- a-InGaZnO₄, O atom (neighbours Ga at 1.82 Å (which has 4 O), Zn at 2.04 Å (5 O), In at 2.10 Å (5 O)), defect-free, melt-quenched sample 5, broadened by 1 eV, energy scale aligned to the experimental peak of ZnO: r2SCAN with half a core hole (remark: not checked against measurements; a learned potential made the glass) peak cross-section of the O K-edge absorption (1st of 4 peaks) 0.79 Mb, peak cross-section of the O K-edge absorption (2nd of 4 peaks) 1.09 Mb, peak cross-section of the O K-edge absorption (3rd of 4 peaks) 1.13 Mb, peak cross-section of the O K-edge absorption (4th of 4 peaks) 0.49 Mb
- a-In–Ga–Zn–O with cation ratio In:Ga:Zn = 1:3:6, O atom (neighbours Zn at 1.86 Å (which has 3 O), Ga at 1.89 Å (4 O), Zn at 1.95 Å (3 O), Zn at 2.17 Å (3 O); 2.7 Å from the defect) at an O vacancy (charge 0; the missing O was bonded to 1 Ga and 2 Zn; nearest metals Zn at 1.6 Å, Ga at 1.6 Å, Zn at 2.2 Å, Zn at 2.6 Å and Ga at 3.3 Å), broadened by 1 eV, energy scale aligned to the experimental peak of ZnO: r2SCAN with a full core hole (remark: not checked against measurements; a learned potential made the glass) peak cross-section of the O K-edge absorption (1st of 2 peaks) 1.22 Mb, peak cross-section of the O K-edge absorption (2nd of 2 peaks) 0.72 Mb
- amorphous In-Ga-Zn oxide (In:Ga:Zn = 1:1:2), O atom (neighbours Ga at 1.80 Å (which has 4 O), Ga at 2.06 Å (6 O), In at 2.11 Å (5 O); 3.51 Å from the defect) at an O vacancy (charge 0; the missing O was bonded to 1 In, 1 Ga and 2 Zn; nearest metals Zn at 1.6 Å, Zn at 1.7 Å, In at 2.1 Å, Ga at 2.9 Å and Ga at 3.7 Å), 1 eV broadening, energy scale calibrated to ZnO's measured peak: r2SCAN with a full core hole (remark: not checked against measurements; a learned potential made the glass; includes a lasting rearrangement of the glass) peak cross-section of the O K-edge absorption (1st of 4 peaks) 0.83 Mb, peak cross-section of the O K-edge absorption (2nd of 4 peaks) 1.02 Mb, peak cross-section of the O K-edge absorption (3rd of 4 peaks) 0.65 Mb, peak cross-section of the O K-edge absorption (4th of 4 peaks) 0.52 Mb
- a-In–Ga–Zn–O with cation ratio In:Ga:Zn = 3:1:1, O atom (neighbours In at 2.12 Å (which has 6 O), In at 2.19 Å (5 O), In at 2.20 Å (6 O), In at 2.25 Å (6 O)), defect-free, melt-quenched sample 3, broadened by 1 eV, energy scale aligned to the experimental peak of ZnO: LAK with a full core hole on r2SCAN geometries (remark: not checked against measurements; a learned potential made the glass) peak cross-section of the O K-edge absorption (1st of 2 peaks) 1.17 Mb, peak cross-section of the O K-edge absorption (2nd of 2 peaks) 0.85 Mb